Computed values

[G0W0+BSE] monoclinic NaP₃O₈ in C2/m: exciton binding energy (lowest direct state) = 1.524 eV, n_BSE(589 nm) = 1.595
[DFT-PBEsol] 4H-SiC in P6₃mc, +3% [11̄00]/[112̄0] shear strain: calculated band gap = 1.86 eV [experiment: unstrained SiC (4H, P63mc): band gap = 3.26 eV (indirect)]
[DFT-PBE] monoclinic V₆Fe₁₁B₅ in C2/m: highest spin moment of any atom = 1.920 μ_B
[DFT (LDA)] LaCoZn3 in Pm-3m, at 10 GPa: density of states within about 0.2 eV of the Fermi energy = 0.753 states/eV per atom, highest spin moment of any atom = 0.000 μ_B